First-principles data

r2SCAN gives a neutral palladium monovacancy in Ga$_{8}$Pd$_{4}$Y (C2/m) (26-atom supercell) a density of states within about 0.4 eV of the Fermi energy of 0.311 states/eV per atom.

r2SCAN gives a lead-on-palladium substitution in NiPdGe (P4/nmm) (substitution level 1/8) a density of states within about 0.4 eV of the Fermi energy of 0.390 states/eV per atom.

HSE06+D3(BJ) gives a sheet of Ni5AsTe2 (I4/mmm) (1 layer) a density of states within about 0.2 eV of the Fermi energy of 0.376 states/eV per atom.

r2SCAN gives a gallium-on-aluminum substitution in AlMo$_{2}$Ti (F$\bar{4}$3m) (substitution level 1/16) a cell length a of 6.282 Å, an avg. dopant–NN distance (8 neighbors) of 2.715 Å and an atomic volume change ΔΩ/Ω$_{0}$ of -0.071 %.

LDA predicts that 1T-tantalum diselenide has a density of states within about 0.4 eV of the Fermi energy of 0.473 states/eV per atom.

WC gives Ga$_{6}$LaCa$_{2}$ (P6/mmm) a density of states within about 0.2 eV of the Fermi energy of 0.520 states/eV per atom.

r2SCAN gives the (001) surface of Ta$_{5}$Sb$_{4}$ (I4/m) (3.5 Å thick film) a specific surface energy of 1.56 J m⁻².

PBEsol+SOC gives Sn$_{2}$VHfO$_{8}$ (Immm) a highest spin moment of any atom of 0.949 μB and a maximum absolute site-resolved orbital moment m$_{orb}$ of 0.037 μB.